wurtzite-type Al0.67Sc0.33N with lanthanum substituted on 8.33% of the cation sites ((0001) film at +1% biaxial strain, one quasi-random Al28Sc16La4N48 cell, single domain) was studied in LDA (remark: not checked against measurements), where its elastic stiffness constant C11 equals 247 GPa, its elastic stiffness constant C12 equals 140 GPa, its elastic stiffness constant C13 equals 129 GPa, its elastic stiffness constant C33 equals 185 GPa and its elastic stiffness constant C44 equals 85 GPa.
wurtzite-type BeO with zinc substituted on 8.33% of the cation sites (stress-free, one quasi-random Be44Zn4O48 cell, single domain) was studied in r2SCAN (remark: not checked against measurements), where its elastic stiffness constant C11 equals 418 GPa, its elastic stiffness constant C12 equals 129 GPa, its elastic stiffness constant C13 equals 99 GPa, its elastic stiffness constant C33 equals 448 GPa and its elastic stiffness constant C44 equals 130 GPa.
wurtzite AlN alloyed with Be and Ti at 25% and 25% of the cation sites, respectively (stress-free, one quasi-random Al24Be12Ti12N48 cell, single domain) was studied in HSE06 (remark: not checked against measurements; linear only in small strains), where its elastic stiffness constant C11 equals 318 GPa, its elastic stiffness constant C12 equals 140 GPa, its elastic stiffness constant C13 equals 117 GPa, its elastic stiffness constant C33 equals 184 GPa and its elastic stiffness constant C44 equals 115 GPa.
wurtzite-type AlN containing Si at 6.25% of cation sites and charge-balancing cation vacancies at 2.08% of cation sites ((0001) film at 0% biaxial strain, one quasi-random Al44Si3N48 cell, single domain) was studied in LDA (remark: not checked against measurements), where its elastic stiffness constant C11 equals 384 GPa, its elastic stiffness constant C12 equals 139 GPa, its elastic stiffness constant C13 equals 109 GPa, its elastic stiffness constant C33 equals 359 GPa and its elastic stiffness constant C44 equals 112 GPa.
Within PBEsol, polar o-HfO2 with 6.25% of the cations replaced by Al and 1.56% of the O sites left vacant as compensation ((111) film at -1% biaxial strain, one quasi-random Hf30Al2O63 cell, single domain, axis 1 the long one and 3 along the polarization as counted from fluorite) (remark: not checked against measurements) is found to have an elastic stiffness constant C11 of 358 GPa, an elastic stiffness constant C22 of 397 GPa, an elastic stiffness constant C33 of 399 GPa, an elastic stiffness constant C23 of 137 GPa, an elastic stiffness constant C13 of 117 GPa and an elastic stiffness constant C12 of 146 GPa.
polar o-ZrO2 with 3.12% of the cations replaced by Ca and 1.56% of the O sites left vacant as compensation ((111) film at -3% biaxial strain, one quasi-random Zr31CaO63 cell, single domain, axis 1 the long one and 3 along the polarization as counted from fluorite) was studied in PBEsol (remark: not checked against measurements), where its elastic stiffness constant C11 equals 400 GPa, its elastic stiffness constant C22 equals 376 GPa, its elastic stiffness constant C33 equals 353 GPa, its elastic stiffness constant C23 equals 126 GPa, its elastic stiffness constant C13 equals 143 GPa and its elastic stiffness constant C12 equals 178 GPa.
wurtzite-type Al0.75Sc0.25N with yttrium substituted on 16.7% of the cation sites ((0001) film at +3% biaxial strain, one quasi-random Al28Sc12Y8N48 cell, single domain) was studied in r2SCAN (remark: not checked against measurements), where its elastic stiffness constant C11 equals 241 GPa, its elastic stiffness constant C12 equals 122 GPa, its elastic stiffness constant C13 equals 119 GPa, its elastic stiffness constant C33 equals 155 GPa and its elastic stiffness constant C44 equals 110 GPa.
wurtzite Al0.67Sc0.33N co-doped with Be on 2.08% of cation sites and O on 2.08% of anion sites (stress-free, one quasi-random Al31Sc16BeN47O cell, single domain) was studied in PBEsol (remark: not checked against measurements), where its elastic stiffness constant C11 equals 286 GPa, its elastic stiffness constant C12 equals 142 GPa, its elastic stiffness constant C13 equals 127 GPa, its elastic stiffness constant C33 equals 180 GPa and its elastic stiffness constant C44 equals 95 GPa.
Within r2SCAN, polar orthorhombic (Pca21) Hf0.5Zr0.5O2 with uncompensated vacancies on 6.25% of the O sites (stress-free, one quasi-random Hf16Zr16O60 cell, single domain, axis 1 the long one and 3 along the polarization as counted from fluorite) (remark: not checked against measurements) is found to have an elastic stiffness constant C11 of 362 GPa, an elastic stiffness constant C22 of 370 GPa, an elastic stiffness constant C33 of 322 GPa, an elastic stiffness constant C23 of 115 GPa, an elastic stiffness constant C13 of 106 GPa and an elastic stiffness constant C12 of 147 GPa.
wurtzite AlN alloyed with Li and Si at 12.5% and 25% of the cation sites, respectively (stress-free, one quasi-random Al30Si12Li6N48 cell, single domain) was studied in HSE06 (remark: not checked against measurements), where its elastic stiffness constant C11 equals 369 GPa, its elastic stiffness constant C12 equals 122 GPa, its elastic stiffness constant C13 equals 100 GPa, its elastic stiffness constant C33 equals 351 GPa and its elastic stiffness constant C44 equals 115 GPa.
Within r2SCAN, wurtzite-type AlN with scandium substituted on 29.2% of the cation sites (stress-free, one quasi-random Al34Sc14N48 cell, single domain) is found to have an elastic stiffness constant C11 of 322 GPa, an elastic stiffness constant C12 of 145 GPa, an elastic stiffness constant C13 of 129 GPa, an elastic stiffness constant C33 of 237 GPa and an elastic stiffness constant C44 of 104 GPa.
Within r2SCAN, wurtzite-type AlN with gallium substituted on 50% of the cation sites (stress-free, one quasi-random Al24Ga24N48 cell, single domain) (remark: not checked against measurements) is found to have an elastic stiffness constant C11 of 383 GPa, an elastic stiffness constant C12 of 135 GPa, an elastic stiffness constant C13 of 99 GPa, an elastic stiffness constant C33 of 401 GPa and an elastic stiffness constant C44 of 108 GPa.
Ce-alloyed polar Pca2₁ ZrO2 with Ce on 6.25% of cation sites ((111) film at +3% biaxial strain, one quasi-random Zr30Ce2O64 cell, single domain, axis 1 the long one and 3 along the polarization as counted from fluorite) was studied in LDA (remark: not checked against measurements), where its elastic stiffness constant C11 equals 292 GPa, its elastic stiffness constant C22 equals 363 GPa, its elastic stiffness constant C33 equals 361 GPa, its elastic stiffness constant C23 equals 114 GPa, its elastic stiffness constant C13 equals 87 GPa and its elastic stiffness constant C12 equals 106 GPa.
Within HSE06, wurtzite-type ZnO with strontium substituted on 4.17% of the cation sites (stress-free, one quasi-random Zn46Sr2O48 cell, single domain) (remark: not checked against measurements) is found to have an elastic stiffness constant C11 of 202 GPa, an elastic stiffness constant C12 of 116 GPa, an elastic stiffness constant C13 of 102 GPa, an elastic stiffness constant C33 of 203 GPa and an elastic stiffness constant C44 of 41 GPa.
wurtzite GaN alloyed with Mg and Ti at 16.7% and 16.7% of the cation sites, respectively ((0001) film at -2% biaxial strain, one quasi-random Ga32Mg8Ti8N48 cell, single domain) was studied in LDA (remark: not checked against measurements), where its elastic stiffness constant C11 equals 326 GPa, its elastic stiffness constant C12 equals 158 GPa, its elastic stiffness constant C13 equals 123 GPa, its elastic stiffness constant C33 equals 338 GPa and its elastic stiffness constant C44 equals 71 GPa.
wurtzite AlN alloyed with Mg and Zr at 8.33% and 8.33% of the cation sites, respectively ((0001) film at +2% biaxial strain, one quasi-random Al40Mg4Zr4N48 cell, single domain) was studied in PBEsol (remark: not checked against measurements), where its elastic stiffness constant C11 equals 304 GPa, its elastic stiffness constant C12 equals 117 GPa, its elastic stiffness constant C13 equals 113 GPa, its elastic stiffness constant C33 equals 220 GPa and its elastic stiffness constant C44 equals 108 GPa.
wurtzite-type GaN with gadolinium substituted on 16.7% of the cation sites ((0001) film at +3% biaxial strain, one quasi-random Ga40Gd8N48 cell, single domain) was studied in r2SCAN+rVV10 (remark: not checked against measurements), where its elastic stiffness constant C11 equals 249 GPa, its elastic stiffness constant C12 equals 100 GPa, its elastic stiffness constant C13 equals 97 GPa, its elastic stiffness constant C33 equals 255 GPa and its elastic stiffness constant C44 equals 83 GPa.
wurtzite AlN alloyed with In and Y at 16.7% and 16.7% of the cation sites, respectively (stress-free, one quasi-random Al32In8Y8N48 cell, single domain) was studied in LDA (remark: not checked against measurements), where its elastic stiffness constant C11 equals 283 GPa, its elastic stiffness constant C12 equals 135 GPa, its elastic stiffness constant C13 equals 118 GPa, its elastic stiffness constant C33 equals 270 GPa and its elastic stiffness constant C44 equals 78 GPa.
wurtzite-phase AlN in which phosphorus occupies 4.17% of the anion positions (stress-free, Al48P2N46 cell, single domain) was studied in LDA (remark: not checked against measurements), where its elastic stiffness constant C11 equals 375 GPa, its elastic stiffness constant C12 equals 140 GPa, its elastic stiffness constant C13 equals 106 GPa, its elastic stiffness constant C33 equals 360 GPa and its elastic stiffness constant C44 equals 109 GPa.
wurtzite-type AlN with yttrium substituted on 33.3% of the cation sites ((0001) film at -3% biaxial strain, one quasi-random Al32Y16N48 cell, single domain) was studied in r2SCAN (remark: not checked against measurements), where its elastic stiffness constant C11 equals 261 GPa, its elastic stiffness constant C12 equals 137 GPa, its elastic stiffness constant C13 equals 130 GPa, its elastic stiffness constant C33 equals 279 GPa and its elastic stiffness constant C44 equals 51 GPa.
Within r2SCAN, wurtzite AlN alloyed with Li and V at 4.17% and 4.17% of the cation sites, respectively (stress-free, one quasi-random Al44Li2V2N48 cell, single domain) (remark: not checked against measurements) is found to have an elastic stiffness constant C11 of 375 GPa, an elastic stiffness constant C12 of 133 GPa, an elastic stiffness constant C13 of 105 GPa, an elastic stiffness constant C33 of 340 GPa and an elastic stiffness constant C44 of 114 GPa.
wurtzite-phase Al0.67Sc0.33N in which phosphorus occupies 8.33% of the anion positions (stress-free, one quasi-random Al32Sc16P4N44 cell, single domain) was studied in HSE06 (remark: not checked against measurements), where its elastic stiffness constant C11 equals 292 GPa, its elastic stiffness constant C12 equals 143 GPa, its elastic stiffness constant C13 equals 113 GPa, its elastic stiffness constant C33 equals 240 GPa and its elastic stiffness constant C44 equals 90 GPa.
Within r2SCAN+rVV10, polar o-HfO2 with 3.12% of the cations replaced by Mg and 1.56% of the O sites left vacant as compensation ((111) film at +1% biaxial strain, one quasi-random Hf31MgO63 cell, single domain, axis 1 the long one and 3 along the polarization as counted from fluorite) (remark: not checked against measurements) is found to have an elastic stiffness constant C11 of 353 GPa, an elastic stiffness constant C22 of 394 GPa, an elastic stiffness constant C33 of 396 GPa, an elastic stiffness constant C23 of 124 GPa, an elastic stiffness constant C13 of 100 GPa and an elastic stiffness constant C12 of 130 GPa.
Within r2SCAN+rVV10, polar o-HfO2 with 6.25% of the cations replaced by Gd and 1.56% of the O sites left vacant as compensation ((001) film at +2% biaxial strain, one quasi-random Hf30Gd2O63 cell, single domain, axis 1 the long one and 3 along the polarization as counted from fluorite) (remark: not checked against measurements) is found to have an elastic stiffness constant C11 of 255 GPa, an elastic stiffness constant C22 of 364 GPa, an elastic stiffness constant C33 of 350 GPa, an elastic stiffness constant C23 of 108 GPa, an elastic stiffness constant C13 of 72 GPa and an elastic stiffness constant C12 of 80 GPa.
Within PBEsol, polar o-ZrO2 with 18.8% of the cations replaced by Cr and 4.69% of the O sites left vacant as compensation (stress-free, one quasi-random Zr26Cr6O61 cell, single domain, axis 1 the long one and 3 along the polarization as counted from fluorite) (remark: not checked against measurements) is found to have an elastic stiffness constant C11 of 258 GPa, an elastic stiffness constant C22 of 325 GPa, an elastic stiffness constant C33 of 308 GPa, an elastic stiffness constant C23 of 101 GPa, an elastic stiffness constant C13 of 81 GPa and an elastic stiffness constant C12 of 105 GPa.
polar orthorhombic (Pca21) Hf0.5Zr0.5O2 with N on 3.12% of the anion sites and compensating vacancies on 1.56% of the O sites ((001) film at +2% biaxial strain, one quasi-random Hf16Zr16O61N2 cell, single domain, axis 1 the long one and 3 along the polarization as counted from fluorite) was studied in r2SCAN+rVV10 (remark: not checked against measurements), where its elastic stiffness constant C11 equals 283 GPa, its elastic stiffness constant C22 equals 371 GPa, its elastic stiffness constant C33 equals 367 GPa, its elastic stiffness constant C23 equals 114 GPa, its elastic stiffness constant C13 equals 82 GPa and its elastic stiffness constant C12 equals 89 GPa.
wurtzite Al0.67Sc0.33N co-doped with Ti on 2.08% of cation sites and C on 2.08% of anion sites (stress-free, one quasi-random Al31Sc16TiCN47 cell, single domain) was studied in LDA (remark: not checked against measurements), where its elastic stiffness constant C11 equals 310 GPa, its elastic stiffness constant C12 equals 161 GPa, its elastic stiffness constant C13 equals 142 GPa, its elastic stiffness constant C33 equals 179 GPa and its elastic stiffness constant C44 equals 105 GPa.
Within PBEsol, polar o-Hf0.5Zr0.5O2 with 6.25% of the cations replaced by La and 1.56% of the O sites left vacant as compensation ((001) film at +2% biaxial strain, one quasi-random Hf15Zr15La2O63 cell, single domain, axis 1 the long one and 3 along the polarization as counted from fluorite) (remark: not checked against measurements) is found to have an elastic stiffness constant C11 of 226 GPa, an elastic stiffness constant C22 of 327 GPa, an elastic stiffness constant C33 of 320 GPa, an elastic stiffness constant C23 of 103 GPa, an elastic stiffness constant C13 of 71 GPa and an elastic stiffness constant C12 of 71 GPa.
Within PBEsol, wurtzite-type Al0.75Sc0.25N with indium substituted on 16.7% of the cation sites (stress-free, one quasi-random Al28Sc12In8N48 cell, single domain) (remark: not checked against measurements) is found to have an elastic stiffness constant C11 of 282 GPa, an elastic stiffness constant C12 of 135 GPa, an elastic stiffness constant C13 of 120 GPa, an elastic stiffness constant C33 of 228 GPa and an elastic stiffness constant C44 of 82 GPa.
Within r2SCAN+rVV10, polar orthorhombic (Pca21) ZrO2 with Sc on 3.12% of the cation sites and Ta on 3.12% of the cation sites (stress-free, one quasi-random Zr30ScTaO64 cell, single domain, axis 1 the long one and 3 along the polarization as counted from fluorite) (remark: not checked against measurements) is found to have an elastic stiffness constant C11 of 374 GPa, an elastic stiffness constant C22 of 387 GPa, an elastic stiffness constant C33 of 375 GPa, an elastic stiffness constant C23 of 125 GPa, an elastic stiffness constant C13 of 109 GPa and an elastic stiffness constant C12 of 145 GPa.
Within HSE06, wurtzite AlN alloyed with Mg and Zr at 12.5% and 12.5% of the cation sites, respectively (stress-free, one quasi-random Al36Mg6Zr6N48 cell, single domain) (remark: not checked against measurements) is found to have an elastic stiffness constant C11 of 331 GPa, an elastic stiffness constant C12 of 144 GPa, an elastic stiffness constant C13 of 121 GPa, an elastic stiffness constant C33 of 244 GPa and an elastic stiffness constant C44 of 107 GPa.
wurtzite AlN alloyed with Ca and Ti at 16.7% and 16.7% of the cation sites, respectively (stress-free, one quasi-random Al32Ca8Ti8N48 cell, single domain) was studied in r2SCAN (remark: not checked against measurements), where its elastic stiffness constant C11 equals 287 GPa, its elastic stiffness constant C12 equals 131 GPa, its elastic stiffness constant C13 equals 111 GPa, its elastic stiffness constant C33 equals 242 GPa and its elastic stiffness constant C44 equals 86 GPa.